the reaction Ru(acac)3* + O* → Ru(acac)2* + CH3C(O)2CHC(CH3)O* on Ru(0001) (acac: acetylacetonate) was studied in harmonic transition-state theory on rev-vdW-DF2 (remark: this method missed its lab check on barriers; the saddle is only one stage's, and another may be higher; DFT didn't follow the whole path), where its log10 of the reverse rate constant in s⁻¹ at 300 °C, per site at unit coverages equals -0.7.
Within harmonic transition-state theory on r2SCAN+rVV10//rev-vdW-DF2, the reaction ring-C6* → chain-C6* on Si-terminated tetragonal MoSi2(112) (chain-C6: a chain of bare carbon atoms, ring-C6: a ring of bare carbon atoms) (remark: the same calculation in rev-vdW-DF2 missed its lab check on barriers; the surface itself rearranges) is found to have a base-10 logarithm of the reverse reaction rate constant in s⁻¹ at 300 °C of -14.7.
Within harmonic transition-state theory on rev-vdW-DF2, the reaction MoCp(CO)* → Mo(Cp)* + CO* on Mo(110) (remark: this method missed its lab check on barriers) is found to have a log10 of the reverse rate constant in s⁻¹ at 300 °C, per site at unit coverages of 8.1.
Within harmonic transition-state theory on optB88-vdW//rev-vdW-DF2, the surface reaction SiH4_ads → SiH3_ads + H_ads on NiSi(010) terminated by both Ni and Si atoms (axis convention b < a < c) (remark: the same calculation in rev-vdW-DF2 missed its lab check on barriers; a pose with a barely broken bond is lower) is found to have a log10 of the reverse rate constant in s⁻¹ at 300 °C, per site at unit coverages of 7.1.
bond cleavage in Mo(NH2)Br3* yielding Mo(NH)Br3* and H* on the Mo/N-terminated (001) facet of β-phase Mo2N was studied in harmonic transition-state theory on r2SCAN+rVV10//rev-vdW-DF2 (remark: the same calculation in rev-vdW-DF2 missed its lab check on barriers; the program warned about an electronic state), where its log10 of the reverse rate constant in s⁻¹ at 300 °C, per site at unit coverages equals 1.6.
the surface reaction TiNI2* + H* ⟶ TiNI* + HI* on the N/Ti-terminated TiN(100) slab was studied in harmonic transition-state theory on rev-vdW-DF2 (remark: this method missed its lab check on barriers; a lower minimum than the products' lies just after the saddle; only an estimate, as no saddle converged), where its log10 of the reverse rate constant in s⁻¹ at 300 °C, per site at unit coverages equals 13.1.
Within harmonic transition-state theory on optB88-vdW//rev-vdW-DF2, the reaction TaH2Cp2* → TaH2(Cp)* + (Cp)* on Si-terminated TaSi2(10-12) (remark: the same calculation in rev-vdW-DF2 missed its lab check on barriers; the surface itself rearranges; the barrier may be far too high, as the path may not begin at the reactant's lowest pose) is found to have a log10 of the reverse rate constant in s⁻¹ at 300 °C, per site at unit coverages of -3.9.
Within harmonic transition-state theory on RPBE//rev-vdW-DF2, SiI* → I* + Si* on the Si-terminated C54-TiSi2(111) surface (remark: the surface itself rearranges; the saddle is mainly another motion than the bond's breaking) is found to have a log10 of the reverse rate constant in s⁻¹ at 300 °C, per site at unit coverages of 7.3.
the reaction Al(CH3CH(CH2)CH3)2(CH2CHCH2)* → Al(CH3CH(CH2)CH3)2* + CH2CHCH2* on Al/Rh-terminated RhAl(110) was studied in harmonic transition-state theory on RPBE//rev-vdW-DF2 (remark: the barrier may be far too high, as the path may not begin at the reactant's lowest pose; the path may not begin at the reactant's pose; no saddle was found on the path), where its log10 of the reverse rate constant in s⁻¹ at 300 °C, per site at unit coverages equals 5.8 and its log₁₀ of the surface reaction probability per collision from the gas phase at 300 °C equals -3.9.
Within harmonic transition-state theory on r2SCAN+rVV10//rev-vdW-DF2, the reaction N2* → 2 N* on Rh(111) precovered with 6.0 N per nm² (1.01 nm² cell) (remark: the same calculation in rev-vdW-DF2 missed its lab check on clean surfaces' barriers; the layer rearranges into a lower form than its reference; the layer has a lower arrangement that the search missed; the slab's lower magnetic state isn't used) is found to have a log10 of the reverse rate constant in s⁻¹ at 300 °C, per site at unit coverages of -4.3.
the dissociation of adsorbed CH3CH into adsorbed CH3C and H on W(110) was studied in harmonic transition-state theory on optB88-vdW//rev-vdW-DF2 (remark: the same calculation in rev-vdW-DF2 missed its lab check on barriers), where its log10 of the reverse rate constant in s⁻¹ at 300 °C, per site at unit coverages equals 3.1.
the reaction Ni(iPr-dad)2* → Ni(CH3CH(CH3)NCHCHNC(CH3)CH3)(iPr-dad)* + H* on Al/Ni-terminated NiAl(110) (iPr-dad: 1,4-diisopropyl-1,4-diazabutadiene) was studied in harmonic transition-state theory on RPBE//rev-vdW-DF2, where its log10 of the reverse rate constant in s⁻¹ at 300 °C, per site at unit coverages equals 11.2 and its log₁₀ of the surface reaction probability per collision from the gas phase at 300 °C equals -18.2.
Within harmonic transition-state theory on r2SCAN+rVV10//rev-vdW-DF2, the reaction SiI2* → SiI* + I* on Si-terminated tetragonal WSi2(112) (remark: the same calculation in rev-vdW-DF2 missed its lab check on barriers; the saddle is mainly another motion than the bond's breaking) is found to have a log10 of the reverse rate constant in s⁻¹ at 300 °C, per site at unit coverages of 8.1 and a log₁₀ of the surface reaction probability per collision from the gas phase at 300 °C of 0.0.
PO* → O* + P* on Si-terminated NbSi2(10-12) was studied in harmonic transition-state theory on rev-vdW-DF2 (remark: this method missed its lab check on barriers; the surface itself rearranges), where its log10 of the reverse rate constant in s⁻¹ at 300 °C, per site at unit coverages equals -1.9.
Within harmonic transition-state theory on RPBE//rev-vdW-DF2, breakdown of H2 already adsorbed on mixed silicon/titanium-terminated Ti5Si3(0001) into 2 adsorbed hydrogen atoms (remark: its magnetic state may differ from rev-vdW-DF2's; the program warned about an electronic state; the saddle is mainly another motion than the bond's breaking) is found to have a log10 of the reverse rate constant in s⁻¹ at 300 °C, per site at unit coverages of -6.5 and a log₁₀ of the surface reaction probability per collision from the gas phase at 300 °C of -1.7.
Within harmonic transition-state theory on RPBE//rev-vdW-DF2, the reaction NH3* + Cl* → NH2* + HCl* on Al-terminated RuAl(100) is found to have a log10 of the reverse rate constant in s⁻¹ at 300 °C, per site at unit coverages of 10.6.
Within harmonic transition-state theory on RPBE//rev-vdW-DF2, the reaction Al(iPr-amd)Cl* → AlCl* + iPr-amd* on Al/Co-terminated CoAl(110) (iPr-amd: N,N'-diisopropylacetamidinate) is found to have a log10 of the reverse rate constant in s⁻¹ at 300 °C, per site at unit coverages of 10.6.
the elementary step Al(CH3)3* + TiCl4* → Al(CH3)3Cl* + TiCl3* on the Al-terminated (110) surface of γ-TiAl was studied in harmonic transition-state theory on r2SCAN+rVV10//rev-vdW-DF2 (remark: the same calculation in rev-vdW-DF2 missed its lab check on barriers; the energy of spin polarization is rev-vdW-DF2's; only an estimate, as no saddle converged; the slab's lower magnetic state isn't used; further bonds break past the saddle), where its log10 of the reverse rate constant in s⁻¹ at 300 °C, per site at unit coverages equals 5.1.
Within harmonic transition-state theory on r2SCAN+rVV10//rev-vdW-DF2, dissociation of adsorbed SiH3OC(CH3)(CHC(CH3)(O)) into adsorbed SiH2OC(CH3)(CHC(CH3)(O)) and an adsorbed H atom on the (111) surface of Cu (remark: the same calculation in rev-vdW-DF2 missed its lab check on barriers; it probably has a faster way to split) is found to have a log10 of the reverse rate constant in s⁻¹ at 300 °C, per site at unit coverages of 7.7 and a log₁₀ of the surface reaction probability per collision from the gas phase at 300 °C of 0.0.
SiBrI3* → SiBrI2* + I* on Si-terminated TiSi(210) (b < c < a) was studied in harmonic transition-state theory on optB88-vdW//rev-vdW-DF2 (remark: the same calculation in rev-vdW-DF2 missed its lab check on barriers; it probably has a faster way to split; further bonds break past the saddle), where its log10 of the reverse rate constant in s⁻¹ at 300 °C, per site at unit coverages equals 4.6 and its log₁₀ of the surface reaction probability per collision from the gas phase at 300 °C equals 0.0.
Within harmonic transition-state theory on optB88-vdW//rev-vdW-DF2, Al* + Ta(CH3)3Cl2* → AlCl* + Ta(CH3)3Cl* on Al-terminated Al3Ta(110) (remark: the same calculation in rev-vdW-DF2 missed its lab check on barriers; the path may rise further; only an estimate, as no saddle converged) is found to have a log10 of the reverse rate constant in s⁻¹ at 300 °C, per site at unit coverages of 0.8.
SiH3OC(CH3)(CHC(CH3)(O))(a) fragmentation to acac(a) + SiH3(a) on (111)-oriented NiSi2 with a terminating layer of Si (acac: acetylacetonate) was studied in harmonic transition-state theory on optB88-vdW//rev-vdW-DF2 (remark: the same calculation in rev-vdW-DF2 missed its lab check on barriers), where its log10 of the reverse rate constant in s⁻¹ at 300 °C, per site at unit coverages equals 3.6 and its log₁₀ of the surface reaction probability per collision from the gas phase at 300 °C equals 0.0.
Within harmonic transition-state theory on optB88-vdW//rev-vdW-DF2, the reaction IrHCl2* → IrCl2* + H* on Ir(111) (remark: the same calculation in rev-vdW-DF2 missed its lab check on barriers; a bond is so stretched that an adsorbate may be little more than its pieces) is found to have a log10 of the reverse rate constant in s⁻¹ at 300 °C, per site at unit coverages of 10.1.
Within harmonic transition-state theory on RPBE//rev-vdW-DF2, the reaction SiH4* → SiH3* + H* on Si-terminated ZrSi2(021) (axes c < a < b) (remark: DFT didn't follow the whole path) is found to have a log10 of the reverse rate constant in s⁻¹ at 300 °C, per site at unit coverages of -0.2 and a log₁₀ of the surface reaction probability per collision from the gas phase at 300 °C of -6.7.